Simulation summary

r2SCAN predicts that Al3GaPAs2Sb (#1) has a mh* (harmonic average over directions) of 0.245 m0, a highest Gamma-point phonon wavenumber of the calculated cell of 397.5 cm⁻¹ and a ΔH_mix relative to Ga4PAs2Sb (I-4) and Al4PAs2Sb (I-4) of 2.767 meV atom⁻¹.
HSE06+D3 gives Li2TeIBr5 (Cm) (+1% uniaxial strain along [100]) (remark: without LO-TO splitting) an ω_max(Γ) of 262 cm⁻¹.
PBEsol predicts that BaPt2Zn2 (#139) (+1.12% shear strain between [100] and [001]) (remark: without LO-TO splitting) has an ω_max(Γ) of 174 cm⁻¹.
PET-OMAD-S (machine-learned potential) predicts that Sr2CaPbS4 (#10) has a lowest zone-centre optic mode frequency (negative when imaginary) of 55.59 cm⁻¹.
GW (G₀W₀@r²SCAN) predicts that Mg3VO4 (#13) (-3.6% biaxial strain in the (100) plane, other dimensions held) has a calculated direct gap Eg,dir of 3.807 eV.
r2SCAN predicts that AuSnBi (#216) has a lattice parameter along the a axis of 6.883 Å, a density ρ of 10.69 g cm⁻³ and an avg. NN distance rNN of 2.981 Å.
r2SCAN predicts that Sr4Se2BrCl3 (Cm) (on the lattice of Sr4Te2BrCl3) has a lowest zone-centre optic mode frequency (negative when imaginary) of 51.57 cm⁻¹, an average ε∞ of 3.412 and a directionally averaged long-wavelength refractive index of 1.847.
r2SCAN predicts that Sr2TlGa3P4 (#8) has a formation energy of -0.70 eV/atom.
r²SCAN-L gives AuSn2 (#58) an electronic density of states near the Fermi level (within about 0.2 eV) of 0.328 states/eV per atom.
HSE12s gives CaPtAl (#189) a lowest zone-centre optic mode frequency (negative when imaginary) of 72.07 cm⁻¹.
HISS predicts that IrNi (#123) has a calculated bandgap of 0.00 eV.
r2SCAN predicts that La2ZnGa (#123) has a calculated bandgap of 0.00 eV.
HSE06 gives BaAgP (P63/mmc) a calculated bandgap of 0.77 eV.
DD-r²SCANH predicts that wurtzite aluminum nitride (#186) (-0.8% biaxial strain in the (11-20) plane) has a calculated direct gap Eg,dir of 6.630 eV. Measurements on unstrained AlN (2H, P63mc) find a band gap of 6.2 eV (300 K).
rVV10 predicts that ScHBrI (#160) has a c13 of 9.04 GPa, a c33 of 40.93 GPa, a c44 of 6.84 GPa and a ν_VRH of 0.280.
r²SCAN+rVV10 predicts that GaGe2SbSe5 (#156) (on the lattice of ScGe2SbSe5) has an avg. NN distance rNN of 2.645 Å and a Ga-site bond length averaged over the 6 nearest neighbours of 2.673 Å.